Calculated properties

calcium dicarbide-I(110) surface in I4/mmm, t<sub>film</sub> = 8.1 Å
functional: r2SCAN
electron affinity: 3.23 eV

dialuminum triselenide(010) surface in Cc, t<sub>film</sub> = 10.0 Å
functional: r2SCAN
electron affinity: 3.92 eV

hafnium germanate(100) surface in Cmmm, t<sub>film</sub> = 12.9 Å
functional: SCAN
electron affinity: 6.51 eV

InGaS<sub>2</sub> in R3m, 2D sheet, 3 layers thick
functional: revPBE+D3(BJ)
remark: doubtful
electron affinity: 4.91 eV

BeCdSn<sub>2</sub>P<sub>4</sub>(100) surface in I-4, t<sub>film</sub> = 14.2 Å
functional: HSE06@PBE
electron affinity: 4.50 eV

SnSi<sub>2</sub>Ge<sub>3</sub>(010) surface in Imm2, H-capped slab of thickness 12.0 Å
functional: PBEsol
electron affinity: 3.61 eV

Pb<sub>4</sub>S<sub>3</sub>Se(10-10) surface in R-3m, t<sub>film</sub> = 4.9 Å
functional: PBE
electron affinity: 3.35 eV

In<sub>3</sub>PAsSb(010) surface in Cm, t<sub>film</sub> = 6.6 Å
functional: optB86b-vdW
electron affinity: 4.56 eV

HfZrO4 in Pc, (010) surface, 15.1 Å film
functional: SCAN
electron affinity: 3.48 eV

TiSn<sub>3</sub>S<sub>7</sub>Se, neutral Vac<sub>Sn</sub> (next to 5 S and 1 Se) in a sheet, cell size N<sub>atoms</sub> = 36
functional: r2SCAN
remark: doubtful
electron affinity: 5.60 eV

SnBiSbTe<sub>4</sub> in R3m, 2D sheet, 1 monolayer
functional: rVV10
remark: doubtful
electron affinity: 4.48 eV

magnesium monoxide, (001) slab, film thickness ~8 Å
functional: PBE+D3
electron affinity: 1.46 eV